1. GeO in Pca21, #29, nanosheet, thickness 1 layer: r²SCAN+rVV10 energy of cleavage 0.33 J m⁻²
2. ordered PtS0.5Se1.5 in Pm, #6, nanosheet, thickness 1 layer: rVV10 energy of cleavage 0.50 J m⁻²
3. TiSbSe4 in C2/m, sheet, 3 layers: r²SCAN+D3(BJ) (remark: doubtful) energy of cleavage 0.32 J m⁻²
4. CuC3NH4I in P-1, #2, nanosheet, thickness 1 layer: rVV10 energy of cleavage 0.27 J m⁻²
5. SrS2O6 in R3, sheet, 1 layer: rVV10 energy of cleavage 0.12 J m⁻²
6. ordered WSe0.5Te1.5 in Pm, #6, nanosheet, thickness 1 layer: rVV10 energy of cleavage 0.41 J m⁻²
7. Hf2SnSe6 in P-31m, sheet, 2 layers: r²SCAN+D3(BJ) energy of cleavage 0.32 J m⁻²
8. AlInS2Se in Cmc21, #36, nanosheet, thickness 1 layer: PET-OMAD-S+D3(BJ) (machine-learned potential) energy of cleavage 0.48 J m⁻²
9. HfS8Ti2Zr in C2/m, #12, nanosheet, layer count 2: HSE06+D3 energy of cleavage 0.26 J m⁻²
10. BiSbSeTe2 in Cm, sheet, 1 layer: r²SCAN+D3(BJ) energy of cleavage 0.31 J m⁻²
11. MoReSe6Ta in Cm, #8, nanosheet, layer count 2: r²SCAN+D3(BJ) energy of cleavage 0.48 J m⁻²
12. ordered GaTe0.5S0.5 in P63mc, #186, nanosheet, layer count 2: r²SCAN+D3(BJ) energy of cleavage 0.29 J m⁻²